hydroxylated α-cristobalite SiO2(101) (4.9 OH/nm², single silanols), etch step (*O)SiCl3 + HCl(g) + H2O(g) → *OH + H2O(g) + SiCl4(g) (HCl breaking the last Si-O back bond, with H2O as the proton's relay; once the site has reacted with 2 HCl), 1.63 nm² cell
functional: RPBE//r²SCAN+rVV10
remark: r2SCAN+rVV10 missed its lab check on barriers; a higher saddle may lie on the way; a proton is already shared or passed in the adsorbed state; other bonds change too; the saddle covers only a later part of the step; the saddle covers only part of the step
activation barrier (from the adsorbed state): 2.36 eV
overall barrier (largest rise from any state to a later one, desorption included): 2.36 eV

V_O–H complex near the a-Al2O3/a-SiO2 interface, 2.1 Å into the amorphous Al2O3 from interface 1
functional: DFT (r2SCAN)
remark: one site in one model; an unsure charge correction; a lower structure may be missing; not checked against measurements
binding energy (positive if bound) relative to a free H atom (Fermi level at mid-gap of amorphous Al2O3): 2.67 eV

zinc blende ZnSe in F-43m, As at the Se position, in its lowest form at each charge
functional: hybrid DFT (HSE06)
remark: the spin is unsure; not checked against measurements
transition level above valence band (+1/0): 0.33 eV
pressure coefficient of the transition level's height above the valence band (+1/0): -110 meV/GPa
pressure coefficient of the transition level's depth below the conduction band (+1/0): 183 meV/GPa

RuAl(110), terrace coverage 4.0 F/nm², etch step *RuF + *F → RuF2(g) (the Ru is an adatom, and takes F from the terrace), 1.00 nm² cell
functional: r²SCAN+rVV10
remark: not checked against measurements; r2SCAN+rVV10's magnetism here may be an artefact; the open-shell product is less sure
reaction energy (to the separated products): 4.51 eV
desorption energy of the gaseous product (from its lowest adsorbed form found): 4.38 eV

hydrogen-covered germanium (001) 2×1 surface, reaction GeCl2(g) + H* → GeHCl2* (insertion in a surface bond) at a surface Sn atom next to Ge, 2.56 nm² cell
functional: r²SCAN+rVV10
Ge-Sn distance at the transition state (a bond that the reaction forms): 2.70 Å
Ge-H distance at the transition state (a bond that the reaction forms): 1.71 Å
Sn-H distance at the transition state (a bond that the reaction breaks): 2.23 Å
lower bound on the transition state's imaginary frequency: 233 cm-1

cubic Y2O3 in Ia-3, Ge on Y's site next to Zr on Y's site, charge +1, spin 1/2, on the Y site with 6 O at a mean 2.28 Å and the Y site with 6 O at a mean 2.28 Å, about C1 symmetry, nucleus: O with 1 Ge at 1.85 Å and 3 Y at 2.34 to 2.52 Å, 1.85 Å from the atom with the most spin
functional: PBEsol on HSE06 geometries
remark: this charge is never the stable one
isotropic ¹⁷O hyperfine coupling a: -49.2 MHz
axial ¹⁷O hyperfine coupling b (A∥ = a + 2b): -12.4 MHz
quadrupole coupling eQVzz/h of ¹⁷O: -5.00 MHz
net spin on the atom (in its Voronoi cell): 0.084 electrons

pristine Si(100) in the p(2×2) asymmetric-dimer structure, one impact of a neutral 12 eV H atom, incident along the normal, on a line that passes 1.79 Å from Si at the top and 0.84 Å from Si 1.4 Å below the top, slab at 0 K, depths below the host's highest atom, negative above it
functional: r²SCAN molecular dynamics
remark: one trajectory, not a mean
kinetic energy of the slab (at 7.4 fs): 0.11 eV
kinetic energy of the slab (at 8 fs): 0.23 eV
kinetic energy of the slab (at 17.2 fs): 0.31 eV
kinetic energy of the slab (at 26.5 fs): 0.16 eV
kinetic energy of the slab (at 34.7 fs): 0.33 eV
kinetic energy of the slab (at 44.3 fs): 0.29 eV

Ru(0001), with a quarter layer of O in hcp hollows (2×2), band of the Pt-C stretch of CH3 bonded to Pt (one mode per cell) at the reacting site after the step Pt(MeCp)Me3 → Pt(MeCp)Me2* + Me*, 1.0 nm² cell
functional: r²SCAN+rVV10
remark: the product may have lower forms
mean length of the stretching bonds: 2.081 Å
Cartesian force constant between the bond's two atoms (along the bond): 8.7 eV/Å²

ordered Mg0.125Zn0.875Se in F-43m, Na interstitial, an ordered alloy, with the pure elements as reservoirs
functional: rev-vdW-DF2 with HSE06 band edges
remark: a lower state may be missing; not checked against measurements
formation energy with Fermi level in mid gap: -0.21 eV
most stable charge with Fermi level in mid gap: 1 e

diamond-cubic Ge in Fd-3m, S on Ge's site next to interstitial O, at the measured lattice, charge +2, Cs symmetry, local vibrational mode: the 2nd highest of 3
functional: DFT (PBEsol)
harmonic wavenumber (64-site cell, one k-point): 431 cm-1

V_O–N complex near the a-Al2O3/a-InGa3Zn2O8 interface, 0.8 Å into the amorphous InGa3Zn2O8 from interface 2
functional: DFT (r2SCAN)
remark: one site in one model; shallow levels aren't counted; the passivant doesn't stay bonded at the defect; includes a wider rearrangement of the stack; a more oxidized form may be more stable
stable charge with the Fermi level at the VBM of amorphous InGa3Zn2O8: 5 e

breaking of the Y-O bond in a cluster model of Y2O3, YCl2(H2O)-OY(OH)2(H2O), on reaction with HF2⁻ in the aqueous phase, 3 further explicit waters, etchant at 1 mol/L, a path on which the metal first binds the new group
functional: ωB97M-V/C-PCM//B3LYP-D4
remark: this method missed its lab check; includes the metal's uptake of water; the metal may hold too few waters; forms with a further bridge, which can be much lower, were left out
Gibbs energy of the product complex relative to the separated reactants (25 °C): -215.9 kJ/mol